First-principles data

[transition-state theory on rev-vdW-DF2//r²SCAN+rVV10 (no better than guessing on published processes)] pristine Ru(0001) vs. AlN(0001) (top Al layer capped with 75% NH2 and 25% NH3), initial uptake of tricarbonyl(trimethylenemethane)ruthenium after the inhibitor butylphosphonic acid (100 Pa; a full layer wherever it stays), precursor at 10 Pa (remark: this method missed its lab check on sticking probabilities; first steps on ideal surfaces, not a film's selectivity; this approach missed its lab check on selectivity; uptake on AlN may be too low; uptake on Ru(0001) is rough): log10 of the uptake rate on Ru(0001) over that on AlN (150 °C) = -50.8, log10 of the uptake rate on Ru(0001) over that on AlN (250 °C) = -41.3